Simulation summary

Mn5FeIr4 in I4_1md, #109 by r²SCAN -> largest local moment 3.58 Bohr magnetons, magnetic energy difference ΔE = E_other − EFM (lowest-energy other order) -353.2 meV per magnetic atom